AlH(EtCp) adsorbed on Al/Ir-terminated IrAl(110) was studied in rev-vdW-DF2, where its nearest-neighbour Al_ads–Ir_surf distance equals 2.53 Å, its shortest adsorbate-surface Al-Al bond length equals 2.57 Å, its nearest-neighbour C_ads–Ir_surf distance equals 2.21 Å, its nearest-neighbour C_ads–Al_surf distance equals 2.25 Å, its longest intra-adsorbate C-C bond length equals 1.53 Å and its d(Al–C) in the adsorbate equals 2.21 Å.